Calculated properties

rev-vdW-DF2 run on CH3CHI adsorbed on the Ir(111) surface precovered with 7.8 × 10^14 CO/cm², simulation cell of 1.03 nm² in the surface plane (remark: the layer rearranges into a higher form than its reference, and a lower one may exist; an adsorbed state may be short-lived) finished: nearest-neighbour C_ads–Ir_surf distance = 2.05 Å, nearest-neighbour I_ads–Ir_surf distance = 2.72 Å, carbon–hydrogen bond length in the adsorbate = 1.10 Å, C–C bond length in the adsorbate = 1.50 Å, carbon–iodine bond length in the adsorbate = 2.29 Å